DFT results

At the N12 level, Ca substituting for Mg in MgLaCuZn (space group F-43m) (1 in 8) (remark: doubtful: it includes the strain energy of another functional's geometry) shows an energy of substitution of 0.46 eV. At the HSE06 hybrid DFT level, a tetragonal AgIn8(101) slab (space group I4/mmm) (8.2 Å film) (remark: doubtful: it includes the strain energy of another functional's geometry) shows a surface energy per unit area of 0.37 J/m^2. According to r2SCAN meta-GGA, triclinic KInAs (space group P-1) has a calculated band gap of 0.65 eV. At the PET-OMAD-S (machine-learned potential) level, Mo3RuGe4 (space group R3) shows a ΔEf of -0.22 eV/atom. At the v2-sregTM level, a tetragonal Ru2CuAl3(100) slab (space group P4/nmm) (10.6 Å film) shows a WF of 4.90 eV. At the TASK level, a hexagonal BaCaAs2(11-20) slab (space group P-6m2) (14.2 Å film) shows an ionization energy of 2.33 eV. At the DFT (PBEsol) level, a trigonal PtCu2(11-20) slab (space group P-3m1) (8.0 Å film) shows a density of states within about 0.2 eV of the Fermi energy of 0.604 states/eV per atom. At the rSCAN level, trigonal CaBe2P2 (space group P-3m1) (remark: doubtful: it includes the strain energy of another functional's geometry) shows a ΔEf of -0.87 eV/atom. According to r2SCAN+rVV10, a neutral magnesium interstitial (Mg_i) in monoclinic MgPb2SnTe4 (space group P2/m) (32-atom cell, from the pure elements) (remark: doubtful: it includes the strain energy of another functional's geometry) has a defect formation enthalpy ΔHf of 1.07 eV. At the DFT (PBEsol) level, an orthorhombic Sc3SeS2(001) slab (space group Immm) (5.6 Å film) shows a density of states within about 0.2 eV of the Fermi energy of 0.814 states/eV per atom. At the DFT (PBEsol) level, monoclinic Cs2Rb4Au6Sb3As (space group Pm) shows an average volume per atom of 32.2 A^3/atom. At the r2SCAN+SOC level, an A15 W(311) slab (5.9 Å film) (remark: doubtful: it includes the strain energy of another functional's geometry) shows a surface energy per unit area of 3.86 J/m^2. Experiment gives W (Im-3m) a mean surface energy of 2.9 J/m². At the r2SCAN+rVV10 level, Nb substituting for Sb (6-fold site) in Sb4Te3 (space group R-3m) (1 in 28) shows an energy of substitution of -0.29 eV. At the DFT (PBEsol) level, tetragonal Pd7AlGe2 (space group I4/mmm) shows a bulk modulus B of 175 GPa. According to r2SCAN meta-GGA, monoclinic HgZnTe2 (space group P2) has an a of 6.363 angstrom, a b-axis length of 6.347 angstrom and a lattice parameter c of 9.962 angstrom. According to DFT (PBEsol), a selenium-for-tellurium substitution (Se_Te) in tetragonal PdTeI (space group P42/mmc) (1 in 8) (remark: doubtful) has a density of states within about 0.4 eV of the Fermi energy of 0.483 states/eV per atom.